DFT results

Within PET-OMAD-S (machine-learned potential), Hf3NbAl2 (C2/m) is found to have a volume per atom of 18.7 A^3/atom.

Within DFT (PBEsol), orthorhombic La2PtSi3 (No. 25) is found to have a volume per atom of 21.3 A^3/atom.